With transition-state theory on optB88-vdW//r²SCAN+rVV10 (no better than guessing on published processes), we obtain for the initial uptake of WCl5 after the inhibitor butanethiol (100 Pa; a full layer wherever it stays) on pristine TiN(100) against an amorphous SiO2 surface carrying 4.1 OH groups per nm² (partial pressure of the precursor: 10 Pa) (remark: r2SCAN+rVV10 missed its lab check on sticking probabilities; first steps on ideal surfaces, not a film's selectivity; one patch of a glass that a learned potential made; the limits are for a further step that takes 1 s or no time; the slab has a lower form; this approach missed its lab check on selectivity; uptake on TiN(100) is rough) a log₁₀ of uptake rate on TiN(100) over SiO2 (lower limit, 250 °C) of -28.8, a log₁₀ of uptake rate on TiN(100) over SiO2 (lower limit, 400 °C) of -26.0, a log₁₀ of uptake rate on TiN(100) over SiO2 (lower limit, 550 °C) of -24.0, an upper limit of lg(R_TiN(100)/R_SiO2) at T = 250 °C of -25.4, an upper limit of lg(R_TiN(100)/R_SiO2) at T = 400 °C of -20.3 and an upper limit of lg(R_TiN(100)/R_SiO2) at T = 550 °C of -16.9.